Y3CdAlS7 [P63], +1.5% biaxial strain in the (0001) plane by GGA-PBE => electron effective mass 0.56 m0
PbTa2O6 [Pnma], -0.8% uniaxial strain along [001] by GGA-PBEsol => electron effective mass 1.08 m0
tetragonal Sr2HfTiO6 [I4/m] by GGA-PBEsol (remark: doubtful) => electron effective mass 0.77 m0
monoclinic Ba2LaNbO6 [C2/m], +1.5% equibiaxial strain in (010) by GGA-PBEsol => electron effective mass 0.78 m0
Cu2GaInO4 [P-3m1] by LDA (VWN) => electron effective mass 0.47 m0
tetragonal strontium peroxide (SrO2) [I4/mmm], lattice fixed to that of BaO2 by r²SCAN (remark: doubtful) => electron effective mass 0.84 m0
beta-potassium carbonate, uniaxially strained by +1% along [010] by r²SCAN => electron effective mass 0.59 m0
tetragonal HfZr2SnS8 [I-4], under an applied pressure of 4 GPa by GGA-PBEsol => electron effective mass 0.50 m0
rhombohedral lanthanum ferrite, under an applied pressure of 4 GPa by GGA-PBE (remark: doubtful) => electron effective mass 1.69 m0
ScCu2InO4 [P-3m1] by r²SCAN+D3(BJ) => electron effective mass 0.52 m0
CsPbBr2Cl [P4/mmm], +0.8% biaxial strain in the (100) plane by r²SCAN => electron effective mass 0.24 m0
orthorhombic TiSi2O6 [C222], +1.2% equibiaxial strain in (100) by DFT-LDA => electron effective mass 2.77 m0
orthorhombic HfTi3O8 [Immm], uniaxially strained by +0.75% along [010] by GFN1-xTB (tight binding) (remark: doubtful) => electron effective mass 1.97 m0
perovskite SrTaNO2 [I4/mcm], +1.5% biaxial strain in the (100) plane by GGA-PBEsol => electron effective mass 0.45 m0
α-quartz silica, -0.75% equibiaxial strain in (0001) by PBE+D4 => electron effective mass 0.50 m0; vs expt.: SiO2 (amorphous): electron mass = 0.5 m_e (film, tunnelling effective mass, thermally grown thin oxide, Fowler-Nordheim tunnelling)
orthorhombic MgCdZn2O4 [Amm2], +2.4% equibiaxial strain in (001) by GGA-PBE => electron effective mass 0.18 m0
ScAlO3 [C2/m], -2.25% biaxial strain in the (001) plane by GGA-PBEsol (remark: doubtful) => electron effective mass 1.30 m0
orthorhombic W3SeO12 [Pmm2] by GGA-PBE => electron effective mass 0.70 m0
tetragonal BaPbSn2O6 [P4/mmm] by mBJ => electron effective mass 0.30 m0
tetragonal InYAl2N4 [P-42m], +1.5% equibiaxial strain in (110) by GGA-PBE => electron effective mass 0.21 m0
Na2Zn2CSe [P4mm] by mBJ => electron effective mass 0.72 m0
MgSe2O5 [C2/c] by mBJ => electron effective mass 2.06 m0
orthorhombic AlBN2 [Amm2], under an applied pressure of 0.5 GPa by DFT-LDA => electron effective mass 0.46 m0
orthorhombic SiGe3O8 [Immm], -3% biaxial strain in (001), no Poisson relaxation by GLLB-SC => electron effective mass 0.35 m0
trigonal Al4SeS3 [P3m1] by GGA-PBEsol => electron effective mass 0.51 m0
orthorhombic Sc2AlN3 [Immm] by GGA-PBE (remark: doubtful) => electron effective mass 0.32 m0
rhombohedral Na2Hf3Cl8 [R3m] by revTPSS (remark: doubtful) => electron effective mass 2.46 m0
rhombohedral calcium cyanamide (CaCN2) [R-3m] by GGA-PBE => electron effective mass 0.62 m0
Sb2Te3, sheet by DFT-LDA => electron effective mass 0.10 m0
low clinoenstatite magnesium metasilicate, +1.6% equibiaxial strain in (010) by r²SCAN => electron effective mass 0.43 m0
fluorite cadmium fluoride, under an applied pressure of 8 GPa by PBE+D3 => electron effective mass 0.38 m0; vs expt.: CdF2 (Fm-3m) at ambient pressure: electron mass = 0.4 m_e
tetragonal NaAuRe2O8 [I-4] by PBE+U => electron effective mass 0.74 m0